First-principles data

cesium rubidium vanadium sulfide CsRbVS3 (C2/m)
functional: r²SCAN+rVV10 shifted to the HSE06 gap
RI (long-wavelength limit): 2.09
optical dielectric constant: 4.37
refractive index at 589 nm: 2.27
static electronic birefringence: 0.295
birefringence (λ = 589 nm): 0.482
E_onset (direct absorption, α = 1/μm): 2.16 eV